DFT results

crystal, case, functional, remark, "log10 of the equilibrium site occupancy (fraction of sites) by the intact molecule at 250 °C, neglecting reactions"
"SiO2 (amorphous, Si-CH3 surface density 4.1/nm²)", "HfCl4 adsorbed, 1.45 nm² cell, gas at 10 Pa", transition-state theory on optB88-vdW//r2SCAN+rVV10, not checked against measurements; one patch of a glass that a learned potential made; the slab may have a lower form, -4.2